Calculated properties

crystal & symmetry & case & method & remark & result \\
\hline
Mg3Nb6O11 & P-3m1 & Rh substituting for Mg (4-fold site), 1 in 6 & GGA-PBEsol & doubtful & maximum site-projected spin moment 1.397 Bohr magnetons \\
NiBiTe & No. 156 & (11$\bar{2}$0) surface, d$_{slab}$ = 12.0 Å & r²SCAN & - & surface formation energy 0.6 J/m2 \\
Mn$_{2}$RuC$_{6}$N$_{6}$ & No. 162 & neutral Va$_{\mathrm{N}}$, 30-atom supercell, elemental reference states & r²SCAN & doubtful & formation energy 4.5 eV \\
Hf$_{4}$RuZn$_{3}$ & No. 123 & (110) surface, d$_{slab}$ = 6.9 Å & r²SCAN & - & DOS within ~0.2 eV of E$_{F}$ 0.959 states/eV per atom \\